Calculated properties

At the r²SCAN on HSE06 geometries level, O-site N paired with Mg-site Na in periclase (MgO) (charge +1, spin 1/2, about Cs symmetry, nucleus: Mg with 5 O at 1.92 to 2.17 Å and 1 N at 1.96 Å, 1.96 Å from the atom with the most spin) (remark: this charge is never the stable one; the isotropic part lacks core polarization) shows an isotropic HFCC of magnesium-25 of 2.57 MHz and a ²⁵Mg axial hyperfine parameter b (A∥ = a + 2b) of -0.26 MHz.